Simulation summary

Task: estimate the PBEsol result for the band of the antisymmetric Hf-N stretch of N bonded to two C and Hf (mixed with the rock of CH3 bonded to N; symmetric N-C stretch of CH3 bonded to N; one mode per cell) at the reacting site after the step O-H* + HfCp(NMe2)3 → O-Hf(NMe2)3* + CpH on (101) surface of α-cristobalite SiO<sub>2</sub> with 4.9 Q³ silanols/nm² (cell area 1.6 nm²) (remark: the product may have lower forms).
Answer: average interatomic distance in the bonds that stretch 2.033 Å